{"compound": "Ga2InSb3", "space_group": "Cm, #8", "method": "MACE-MPA-0+D3(BJ) (machine-learned potential)", "average volume per atom [Å³/atom]": 30.6}
{"compound": "TaSiC2", "space_group": "P3m1, #156", "system": "substitutional Al impurity at the Si site (site 2 of 3), sublattice concentration 1/12", "method": "r2SCAN", "remark": "doubtful", "density of electronic states g(E) within roughly 0.4 eV on either side of the Fermi level [states/eV per atom]": 0.209}
{"compound": "GaAlIn2S6", "space_group": "P1, #1", "method": "LDA", "effective mass of electrons [m_e]": 0.24}
{"compound": "ordered CoSi0.25Ge0.75", "space_group": "R3, #146", "method": "r2SCAN", "remark": "doubtful", "modulus of rigidity (Hill average) [GPa]": 95.20, "Young's modulus E in the Hill approximation [GPa]": 244.7, "VRH Poisson's ratio": 0.285, "polycrystalline longitudinal elastic wave velocity v_l [km s⁻¹]": 6.067, "shear sound speed (polycrystalline) [km s⁻¹]": 3.327, "θ_D from elastic constants [K]": 487.5}
{"compound": "InMgBa2Ge2", "space_group": "Pmm2, #25", "system": "substitutional Mn impurity at the Mg site, sublattice concentration 1/4", "method": "PBE", "density of electronic states g(E) within roughly 0.4 eV on either side of the Fermi level [states/eV per atom]": 0.478, "spin polarisation in the vicinity of the Fermi level [%]": -11.45, "cell spin magnetic moment [μ_B]": 3.567, "maximum site-projected spin moment [μ_B]": 3.955}
{"compound": "ordered Hf0.6Zr0.4N", "space_group": "C2/m, #12", "method": "PBEsol", "density of electronic states g(E) within roughly 0.4 eV on either side of the Fermi level [states/eV per atom]": 0.308}
{"compound": "FeCo2", "space_group": "P-3m1", "system": "(11-20) surface, 6.2 Å film", "method": "PBEsol", "surface formation energy [J/m²]": 2.81}
{"compound": "CeCu2Ge2", "space_group": "I4/mmm", "system": "(100) surface, 6.2 Å film", "method": "PBEsol", "WF [eV]": 4.01}
{"compound": "Zr2HfS6", "space_group": "P-3m1, #164", "system": "neutral interstitial S, supercell of 36 atoms", "method": "PBEsol", "computed maximum gap around the Fermi energy [eV]": 0.545, "computed E_LUMO − E_HOMO [eV]": 0.545}
{"compound": "CdSn5O6", "space_group": "Pmm2", "system": "neutral Sn vacancy (site 3 of 3), 24-atom cell, from the pure elements", "method": "r2SCAN+rVV10", "remark": "doubtful: it includes the strain energy of another functional's geometry", "ΔE_f [eV]": 2.66}
{"compound": "MoSeTe", "space_group": "Pm, #6", "method": "r2SCAN+rVV10", "density of electronic states g(E) within roughly 0.4 eV on either side of the Fermi level [states/eV per atom]": 0.295}
{"compound": "alpha-AgF2", "space_group": "Pbca", "system": "sheet, 1 layer", "method": "r2SCAN+D3(BJ)", "cleavage energy E_cl [J/m²]": 0.69}